DFT results

With r2SCAN with spin–orbit coupling, we obtain for Cr2SeS2 (Immm) an orbital moment μL of Cr for b-axis magnetisation of -0.006 μB and a m_orb(Cr) for M ∥ a of -0.013 μB.
Calculations on a tellurium monovacancy in Bi2TeS2 (No. 160) with HSE (remark: further charges may be stable) yield a (2+/0) thermodynamic transition level above the valence band edge of 0.87 eV and a (2+/0) thermodynamic transition level below the conduction band edge of 0.28 eV.
Calculations on Ni2RhCu6 (P-6m2) with r2SCAN with spin–orbit coupling yield a rhodium orbital moment m_orb for S ∥ c of -0.002 μB and a m_orb(Rh) for M ∥ a of 0.042 μB.
Calculations on La3AuAl3Sn2 (No. 189) with r²SCAN yield an Au quadrupolar coupling magnitude of 74.0 MHz and a highest-frequency Au NQR line of 37.0 MHz.
With r²SCAN, we obtain for LaAuAl6 (No. 123) an Au quadrupolar coupling magnitude of 153 MHz and a highest-frequency Au NQR line of 76.4 MHz.
With r²SCAN, we obtain for RuV3S6 (P-1) an asymptotic Curie temperature of -195 K.
Calculations on a thallium antisite on the selenium site in Tl3BSe3 (No. 11) (2e Wyckoff site, (x, y, z) = (0.31, 0.25, 0.55)) with HSE yield a (3+/1+) thermodynamic transition level above the valence band edge of 0.51 eV and a (3+/1+) thermodynamic transition level below the conduction band edge of 0.72 eV.
Calculations on GdBiF6 (Amm2) with r2SCAN with spin–orbit coupling yield a magnetic anisotropy constant K of 0.22 MJ/m³ and a MAE of 0.14 meV per magnetic atom.
With r²SCAN, we obtain for AcAgHg (No. 187) a principal component of the electric field gradient at the mercury site of 38.6 ×10²¹ V/m² and an electric field gradient asymmetry η at the mercury nucleus of 0.00.
With r²SCAN, we obtain for the 193Ir Mössbauer spectrum of CaIr2In3 (No. 63) an Ir quadrupole splitting of -2.86 mm/s, a principal component of the electric field gradient at the iridium site of -18.4 ×10²¹ V/m² and an electric field gradient asymmetry η at the iridium nucleus of 0.18.
With r2SCAN with spin–orbit coupling, we obtain for 4H-SnSe2 (P63mc) (remark: The undoped crystal's own electrons and holes change the coefficient by 10 μV/K or more up to 10¹⁸ per cm³ at 600 K and up to 10¹⁹ at 900 K, and the second set's often at heavier doping and lower temperature too. Those values, of which some even have their sign reversed, hang on the gap, and on giving electrons and holes the same relaxation time. r2SCAN usually makes a gap too narrow. HSE06 gives these bands a gap of 1.03 eV) an intrinsic c-axis thermopower at 900 K of -188 μV/K.
With r2SCAN with spin–orbit coupling, we obtain for holes in AgNO3 (No. 61) a maximum S²σ/τ at 600 K of 8.0 ×10¹⁰ W/(m K² s) and a maximum S²σ/τ at 900 K of 9.4 ×10¹⁰ W/(m K² s).
Calculations on Rb2BiMg3F12 (No. 166) with r2SCAN shifted to the HSE06 gap yield a computed absorption onset energy minus bandgap of 0.03 eV and an ideal solar cell efficiency for a 0.5 μm thick absorber with direct absorption only of 10.4 %.
Calculations on Cs3(B12H12)Cl (No. 166) (for T = 300 K) with r²SCAN yield a 4ph percentage of the scattering rate of heat-carrying modes of 16 and a percentage of lattice thermal conductivity from wave-like tunnelling of 14.
Calculations on CaRh (No. 63) with r2SCAN with spin–orbit coupling yield a magnetic anisotropy constant K of 0.042 MJ/m³ and a MAE of 0.021 meV per magnetic atom.
Calculations on Sr2Ni2Ge (R-3m) with r2SCAN+rVV10 yield a ρλ along the worst axis of 50.5 ×10⁻¹⁶ Ω m².
Calculations on Ba8Pd2PtAu (No. 10) with r²SCAN yield an elastic anisotropy (universal index) of 0.55.
With r²SCAN, we obtain for the 197Au Mössbauer spectrum of Y6AuSe3S2 (C2/m) an Au quadrupole splitting of -0.21 mm/s, a principal component of the electric field gradient at the gold site of -1.95 ×10²¹ V/m² and an electric field gradient asymmetry η at the gold nucleus of 0.14.
Calculations on La5Au2Sb (No. 140) with r²SCAN yield a principal component of the electric field gradient at the gold site of 7.38 ×10²¹ V/m², an electric field gradient asymmetry η at the gold nucleus of 0.56, an Au quadrupolar coupling magnitude of 97.6 MHz and a highest-frequency Au NQR line of 51.3 MHz.
With r2SCAN+rVV10, we obtain for the monoclinic niobium ditelluride (20-1)/cubic silicon(111) interface (remark: this method failed a lab check: work of separation) an ideal work of separation of 1.23 J/m^2.
With r²SCAN, we obtain for a neutral tungsten monovacancy in WRu7 (No. 187) (W-rich chemical potentials) an unrelaxed E_form of 4.17 eV.
With r²SCAN, we obtain for the 189Os Mössbauer spectrum of NaNd2OsO6 (No. 14) an Os Mössbauer quadrupole coupling constant e²qQ of 2.96 mm/s, a principal component of the electric field gradient at the osmium site of 4.15 ×10²¹ V/m² and an electric field gradient asymmetry η at the osmium nucleus of 0.19.
Calculations on Li2CrVO4 (No. 12) with r2SCAN with spin–orbit coupling yield a μ_orb of Cr (spins ∥ [1 0 −0.86]) of -0.022 μB and a μ_orb of V (spins ∥ [1 0 −0.86]) of -0.029 μB.
With HSE06 with spin–orbit coupling, we obtain for holes in Mo2TeSe2S (No. 156) a 300 K Seebeck coefficient when doped to 1e+18 carriers per cubic centimeter of 19 μV/K and a 300 K Seebeck coefficient when doped to 1e+19 carriers per cubic centimeter of 19 μV/K.